Q: What does HSE06-D3(BJ)//r2SCAN+rVV10 give for the etch step (*O)2Si(OH)2 + H2O(g) → (*O)Si(OH)3 + *OH (H2O breaking the Si-O back bond, with a neighbouring group of the surface as the proton's relay; once the site has reacted with 1 H2O) on hydroxylated (101) face of α-cristobalite (SiO2) bearing 4.9 Q³ silanols per nm² (in-plane cell area of 1.63 nm²) (remark: r2SCAN+rVV10 missed its lab check on barriers; a higher saddle may lie on the way)?
A: The forward barrier from the adsorbed state is 2.05 eV, the E(TS) − E(separated reactants) is 1.37 eV and the back-reaction barrier is 1.44 eV.

Q: What does hybrid DFT (HSE06) give for La on Al's site next to Zr on Al's site in alpha-Al2O3 (space group R-3c) (charge 0, spin 1/2, about C3 symmetry, nucleus: Zr with 6 O at 2.08 to 2.13 Å, part of the defect and with the most spin) (remark: hardly checked against measurements for such a metal; much of the isotropic part may be the PAW potential's error; the isotropic part is numerically unsure by about 3 MHz; the orbital term is left out, and may be large; the isotropic part lacks core polarization)?
A: The ⁹¹Zr hyperfine interaction tensor eigenvalue closest to zero is 38.8 MHz, the ⁹¹Zr hyperfine interaction tensor eigenvalue of second-largest magnitude is 91.5 MHz and the largest-magnitude principal value of the ⁹¹Zr hyperfine tensor is 91.5 MHz.

Task: estimate the LDA on r2SCAN+rVV10 geometries result for a shorted capacitor of polar (Pca21) Hf0.5Zr0.5O2 (001) between TaC(001) electrodes (8 cation planes thick, ordered alloy, rock-salt TaC strained to fit the film, abrupt single-domain model, polarization counted from cubic fluorite) (remark: the same calculation in r2SCAN+rVV10 missed its lab check; the electrode is strained by up to 5.3%; includes any change in the interface's bonding).
Answer: change in electron barrier height on polarisation reversal (pointing away from the electrode minus towards it) 1.45 eV

Q: What does DFT (r2SCAN) give for a Si atom occupying an In lattice site paired with interstitial H in zincblende indium phosphide (charge 0, C3v symmetry, atom: the defect's H, with 1 Si as neighbours)?
A: The Einstein frequency along the stiffest axis (all other atoms fixed) is 1887 1/cm, the Einstein wavenumber along the intermediate principal axis (all other atoms fixed) is 891 1/cm and the single-atom vibrational frequency in the softest direction with all other atoms frozen is 891 1/cm.

Q: What does HSE06 (partly with r2SCAN force constants) + T-matrix and Boltzmann transport give for a W atom occupying an In lattice site in wurtzite indium nitride (space group No. 186) (1×10²⁰ cm⁻³ of defects in the +3 charge state, neglecting phonon-carrier scattering) (remark: the same calculation in r2SCAN missed its lab check on dopants that give free carriers; the defect's scattering is probably a little low; from a small supercell, whose images affect the defect strongly)?
A: The average phonon-defect scattering rate at 0.5 THz due to force-constant changes only is 0.018 ns⁻¹, the average phonon-defect scattering rate at 1 THz due to force-constant changes only is 0.32 ns⁻¹, the average phonon-defect scattering rate at 1.5 THz due to force-constant changes only is 2.0 ns⁻¹, the average phonon-defect scattering rate at 2 THz due to force-constant changes only is 8.2 ns⁻¹, the average phonon-defect scattering rate at 3 THz due to force-constant changes only is 70 ns⁻¹ and the average phonon-defect scattering rate at 4 THz due to force-constant changes only is 88 ns⁻¹.

Q: What does DFT (r2SCAN) give for an As vacancy with added F near the interface of Al2O3 on In-terminated InAs(001) (2.0 Å into the InAs from interface 1, the upper cation-terminated (001) face of InAs against Al2O3) (remark: one site in one model; a nearby site is lower; a lower state of another sort isn't counted; includes a wider rearrangement of the stack; the defect moves or rebonds away from this site; its depth differs with its charge; not checked against measurements)?
A: The fluorine binding energy (positive when bound, relative to the free atom) for a charge-conserving reaction at q = +1 is 3.93 eV, the energy cost of removing the bound F as a free atom with the Fermi energy at the valence band edge E_v of InAs is 4.46 eV, the E_b vs. free F atom (E_F = E_v + E_g/2 in InAs, > 0 if bound) is 4.46 eV and the energy gain on capture of a neutral F atom from vacuum (Fermi level at the InAs conduction-band minimum, positive if exothermic) is 4.46 eV.

Q: What does r2SCAN+rVV10//rev-vdW-DF2 give for the reaction SiH2I2* → SiHI2* + H* on Mo/Si-terminated tetragonal MoSi2(110) (remark: the same calculation in rev-vdW-DF2 missed its lab check; it probably has a faster way to split)?
A: The energy barrier for the surface reaction from the adsorbed initial state is 0.60 eV and the E_TS relative to the gas-phase reactant is -2.16 eV.

Q: What does hybrid DFT (HSE06) give for a Si atom occupying a Hf lattice site paired with a Si atom occupying a Hf lattice site in baddeleyite-type hafnium oxide (charge +1, spin 1/2, about C1 symmetry, nucleus: Hf with 7 O at 2.01 to 2.27 Å, 2.27 Å from the atom with the most spin) (remark: the isotropic part lacks core polarization)?
A: The isotropic component of the ¹⁷⁷Hf hyperfine tensor is -21.5 MHz and the ¹⁷⁷Hf dipolar HFC A_dip (A∥ = A_iso + 2A_dip) is -1.01 MHz.

Q: What does HSE06 on r2SCAN geometries give for a Zn atom (bonded to 4 O at 1.90 to 2.04 Å) in amorphous In-Ga-Zn-O (In:Ga:Zn = 2:1:3) (pristine, quenched model 3) (remark: such values missed their lab check; a learned potential made the glass)?
A: The ⁶⁷Zn quadrupolar coupling constant C_Q is 22.9 MHz.

Task: estimate the HSE06 on r2SCAN geometries result for an O atom (bonded to 4 Zn; 3.41 Å from the defect) at interstitial H (charge +1; as a hydroxyl; nearest metals Zn at 2.4 Å, Zn at 2.4 Å, Zn at 2.6 Å, Zn at 2.6 Å and In at 2.7 Å) in amorphous In-Zn oxide (In:Zn = 1:5) (remark: such values missed their lab check; a learned potential made the glass; the sign means little, as η is near 1).
Answer: ¹⁷O quadrupole coupling constant (C_Q) -1.63 MHz

Q: What does DFT (LDA) give for Ruddlesden-Popper-type Sr5Ti4O13 with calcium substituting for 2 of the strontium atoms in 2 formula units (lowest arrangement found, stress-free, space group Cc, the ideal Ruddlesden-Popper cell's axes a ≤ b, single domain at 0 K and fixed strain) (remark: the same calculation in r2SCAN+rVV10 missed its lab check; functionals disagree over twofold along one direction; the cell is polar, so this may be a frozen ferroelectric's response)?
A: The minimum principal static relative permittivity is 43.7, the middle eigenvalue of ε_static is 143 and the maximum static dielectric eigenvalue ε_max is 179.

Task: estimate the DFT (r2SCAN) result for Mn at the coincidence interface of Mo(110) with N-terminated WC-type TaN(0001) (substituting for Mo 3.1 Å from the interface plane, one solute atom per 1.05 nm², matched at 15:14 surface cells, rotated by 0.4°, TaN strained by 1.4% and -0.7%) (remark: not checked against measurements; an idealized interface, with no sites tried inside the TaN).
Answer: segregation energy relative to a substitutional site in bulk Mo (negative = favorable segregation) -0.14 eV

Q: What does r2SCAN on r2SCAN+rVV10 geometries give for an O atom (bonded to C and Ge) of intact adsorbed Ge(OMe)4 on adsorbate-free Cu (111) facet (coverage = 1.14/nm2) (remark: at best metastable, as a reacted form is lower)?
A: The Bader atomic charge q(O) in the electronic ground state is -1.19 e.

Task: estimate the r2SCAN with a full core hole result for an O atom (neighbours Zn at 1.98 Å (which has 5 O), Zn at 1.98 Å (4 O), In at 2.14 Å (5 O), In at 2.17 Å (5 O)) in amorphous InZnO_x (In/Zn = 1/2) (sample from quench run 3, no defects, structurally rearranged to lower energy, line broadening of 1 eV, absolute energy scale set by the measured peak of ZnO) (remark: such values missed their lab check; a learned potential made the glass).
Answer: E_onset (O K-edge, σ = 0.25 Mb) 531.85 eV, centre of gravity of the oxygen K-edge X-ray absorption spectrum over 528–548 eV 538.74 eV, 1st peak energy in O K-XANES (of 3 peaks) 533.6 eV, energy of the 2nd of 3 maxima in the oxygen K-edge X-ray absorption spectrum 539.5 eV and energy position of peak 3 of 3 in the O K-edge absorption spectrum 543.0 eV

Task: estimate the hybrid DFT (HSE06) result for a C atom occupying an O lattice site paired with a Sr atom occupying a Hf lattice site in ordered Hf0.5Zr0.5O2 (space group No. 7) (polar orthorhombic phase, Hf and Zr in alternate (001) planes, charge +1, spin 1/2, on the O site with 2 Hf and 2 Zr at a mean 2.19 Å, about C1 symmetry, nucleus: O with 1 Hf at 2.06 Å, 2 Zr at 2.11 to 2.26 Å and 1 Sr at 2.45 Å, 2.78 Å from the atom with the most spin) (remark: this charge is never the stable one).
Answer: isotropic part of the ¹⁷O hyperfine tensor -15.8 MHz, ¹⁷O anisotropic HFCC A_aniso (A∥ = A_iso + 2A_aniso) -5.15 MHz, N↑ − N↓ in the atom's Voronoi cell 0.035 electrons, s contribution to the site's PAW-sphere spin magnetisation 0.002 electrons and N_p↑ − N_p↓ in the atom's PAW sphere 0.024 electrons

Q: What does r2SCAN on HSE06 geometries give for Bi on Ge's site next to S on Ge's site in diamond-cubic Ge (space group Fd-3m) (at the measured lattice, charge 0, spin 1/2, about Cs symmetry, nucleus: Bi with 3 Ge at 2.69 to 2.72 Å, part of the defect, 3.58 Å from the atom with the most spin) (remark: this charge is never the stable one; sensitive to the k-mesh)?
A: The N↑ − N↓ in the atom's Voronoi cell is 0.016 electrons.

Task: estimate the r2SCAN+rVV10 result for the reaction Ge-Se + H2 → Ge-H + H-Se of one molecule with one Ge-Se bond in GeSe glass (lowest value found among bonds of this type) (remark: barely checked against measurements; a learned potential made the glass; probably about 0.2 eV too low, to judge by coupled cluster on molecules; a higher saddle may lie on the way).
Answer: TS energy (relative to the isolated molecule and bare glass) 0.85 eV

Task: estimate the PBEsol + Landauer transport result for Mn on the Al site at the Σ11 (113)[1-10] symmetric tilt GB in L1_2 Al3Sc (solute coverage 1.81 atoms/nm²) (remark: the same calculation in r2SCAN missed its lab check on pure metals' clean boundaries; the functionals differ widely on the added resistance; what a magnetic solute adds depends strongly on the functional; may not be converged).
Answer: AR_↑ 3.53 fΩ m² and spin-down channel area-specific resistance 3.54 fΩ m²

Task: estimate the rev-vdW-DF2 result for the reaction ZrCpCl3* + Si* → ZrCpCl2* + SiCl* on Si-terminated ZrSi2(021) (axes c < a < b) (remark: this method puts whole depositions too far uphill).
Answer: reaction energy at infinite separation of the adsorbed species -0.65 eV

Task: estimate the PBEsol on r2SCAN geometries result for a Ti vacancy (in the electrode's outer plane; nearest its centre are C at 2.1 Å, O at 2.2 Å and Ti at 2.8 Å) in a stack of a-HfO2 between two Ti3AlC(001) contacts (remark: atoms' shifts narrowly missed their lab check; one small model of the interface; the stack's own moments are left out).
Answer: change in Al 2p binding energy on introducing the defect (initial-state model, 2-atom average at 3.1 Å from the defect centre) -0.09 eV, defect-induced Hf 4f core-level binding-energy shift without final-state effects, for an individual atom 3.4 Å from the defect centre -0.27 eV, defect-induced O 1s core-level binding-energy shift without final-state effects, for an individual atom 3.4 Å from the defect centre 0.00 eV, defect-induced Hf 4f core-level binding-energy shift without final-state effects, for an individual atom 3.5 Å from the defect centre -0.28 eV, defect-induced O 1s core-level binding-energy shift without final-state effects, for an individual atom 3.6 Å from the defect centre 0.09 eV and defect-induced Ti 2p core-level binding-energy shift without final-state effects, for an individual atom 3.7 Å from the defect centre 0.02 eV

Task: estimate the one-shot HSE06 on r2SCAN+rVV10 orbitals and geometries result for a free-standing ZrO2 slab (parent phase: polar orthorhombic Pca21, orientation: (111), cation layers: 6) (c-polarized, +P face with 1 extra OH⁻ and −P face with 1 extra H⁺, doped 2 Gd for Zr with 1 O vacancy per 46 Å² cell, dopants at the −P surface) (remark: the same calculation in r2SCAN+rVV10 missed its lab check; includes a lasting rearrangement of the host; the doped film is only metastable with the dopants in the middle).
Answer: E_seg relative to the slab center (negative favors segregation) -0.651 eV per Gd

Task: estimate the hybrid DFT (HSE06) result for interstitial Cr in rhombohedral bismuth selenide (space group No. 166) (remark: a lower state may be missing; a charge may not be stable; this method missed its lab check on levels).
Answer: ZPL of the conduction-band-to-defect transition (initial charge state +3) 0.61 eV, Franck–Condon relaxation energy on electron trapping by the +3 charge state 0.28 eV, mean phonon energy ħω for electron capture at q = +3 16 meV, lower limit on the Huang–Rhys factor for electron capture by a center of charge +3 17.2, classical electron capture barrier for charge state +3 0.09 eV and emission peak energy for radiative electron capture in charge state +3 0.33 eV

Task: estimate the PBEsol on HSE06 geometries result for an Al atom occupying a Si lattice site paired with a N atom occupying an O lattice site in zircon-type ZrSiO4 (defect charge +3, electron spin 1/2, point symmetry ~C1).
Answer: integrated spin density summed over all Al sites 0.00 electrons, integrated spin density summed over all N sites 0.66 electrons, integrated spin density summed over all O sites 0.29 electrons, integrated spin density summed over all Si sites 0.00 electrons and integrated spin density summed over all Zr sites 0.04 electrons

Task: estimate the DFT (r2SCAN) result for an H atom (of a hydroxyl; nearest O at 1.000 and 1.55 Å; its O has Zn at 1.91 Å (which has 3 O), Zn at 1.96 Å (4 O)) at interstitial H (charge -1; as a hydroxyl; nearest metals Zn at 2.4 Å, Zn at 2.4 Å, Zn at 2.5 Å, In at 2.5 Å and In at 3.1 Å) in amorphous In-Zn oxide (In:Zn = 5:1) (remark: such values missed their lab check, which had only other elements; a learned potential made the glass; metals trap two of the electrons, and in HSE06 such forms are almost never as stable as charge +1; includes a lasting rearrangement of the glass).
Answer: nuclear quadrupole coupling constant C_Q of ²H 0.187 MHz and electric-field-gradient (EFG) asymmetry η 0.01

Task: estimate the r2SCAN-D4//ωB97X-D3(BJ) result for the reaction MoOCl3 + (CH3)2NNH2 → MoO(CH3N(CH3)NH)Cl2 + HCl in the gas phase (remark: the same calculation in ωB97M-V missed its lab check on transition metals' reaction enthalpies).
Answer: molar reaction enthalpy Δ_rH at T = 298 K -43.9 kJ mol⁻¹

Task: estimate the binary-encounter-Bethe (BEB) theory on Hartree-Fock orbitals with an ωB97M-V threshold result for gaseous Se(OH)(OtBu) (name: (tert-butoxo)(hydroxo)selenium) (remark: not checked against measurements).
Answer: total electron ionization cross section at 10 eV 0.324 Å², total electron ionization cross section at 12 eV 0.764 Å², total electron ionization cross section at 15 eV 1.97 Å², total electron ionization cross section at 20 eV 5.42 Å², total electron ionization cross section at 30 eV 10.9 Å² and total electron ionization cross section at 50 eV 15.8 Å²

Task: estimate the r2SCAN on r2SCAN+rVV10 geometries result for a C atom (bonded to 3 H and Al; one of 2 alike) of intact adsorbed AlMe2Cl on amorphous Si3N4 surface bearing 4.3 F nm⁻² and 4.3 NH nm⁻² (coverage = 0.86/nm2) (remark: one small patch, and a learned potential made the glass; the surface is metastable, as it has a lower form).
Answer: Bader atomic charge q(C) in the electronic ground state -0.72 e, atoms-in-molecules (AIM) charge on C with the core vacancy present and its charge counted -1.36 e, gain in QTAIM electron population of the adsorbate due to the core hole (exaggerates the charge transfer) 0.07 and range (max − min) of C 1s shifts over like atoms in the initial-state approximation 0.16 eV

Q: What does transition-state theory on r2SCAN+rVV10 give for an isolated Re adatom on Ir(100) (remark: this method missed its lab check on barriers; the prefactor is assumed, and may be tenfold off)?
A: The exchange rate per path with a surface atom at 25 °C is 0.16 s⁻¹, the exchange rate per path with a surface atom at 100 °C is 72 s⁻¹, the exchange rate per path with a surface atom at 250 °C is 78000 s⁻¹ and the exchange rate per path with a surface atom at 400 °C is 3.8e+06 s⁻¹.

Q: What does DD-PBE0 on HSE06 geometries give for an Os atom occupying a Ga lattice site in cubic gallium arsenide (charge 0, spin 1/2, about C3v symmetry, nucleus: Ga with 4 As at 2.45 Å, 8.09 Å from the atom with the most spin, mean of 3 alike) (remark: sensitive to the k-mesh)?
A: The N↑ − N↓ in the atom's Voronoi cell is 0.006 electrons.

Q: What does r2SCAN+rVV10 give for a Fe atom occupying a Bi lattice site in rhombohedral bismuth telluride?
A: The Bader charge on Fe for defect charge state q = 0 is 0.88 e and the Bader charge on Fe for defect charge state q = -1 is 0.80 e.

Task: estimate the DFT (r2SCAN) result for a Si atom occupying a P lattice site in ordered In0.25Al0.75P (space group No. 215) (atomically ordered alloy) (remark: the spin is unsure).
Answer: N_unpaired (q = 0) 1, N_unpaired (q = -1) 0.0 and Si site-projected magnetic moment inside the PAW augmentation sphere, defect charge 0 0.15 Bohr magnetons

Q: What does binary-encounter-Bethe (BEB) theory on Hartree-Fock orbitals with an ωB97M-V threshold give for gaseous Y(iPr)Cl2 (name: dichloro(isopropyl)yttrium) (remark: not checked against measurements)?
A: The maximum total electron-impact ionization cross section is 18.5 Å² and the energy of the electron-impact ionisation cross-section maximum is 71 eV.